First-principles data

formula	symmetry	method	volume [Å³/atom]
Fe3P	Fm-3m	DFT-r2SCAN	10.7